compound	symmetry	system	method	result
monoclinic ordered Ta$_{0.5}$Nb$_{0.5}$OS	Cm, monoclinic	2D form, N = 2 layers	DFT-PBE	work function Φ 6.10 eV
tetragonal niobium monophosphide	I4$_{1}$md, tetragonal	neutral phosphorus vacancy (V$_\text{P}$), simulation box of 36 atoms	DFT-PBEsol	average nearest-neighbor outward relaxation at the defect site 0.005 Å; maximum atomic displacement in the host lattice 0.048 Å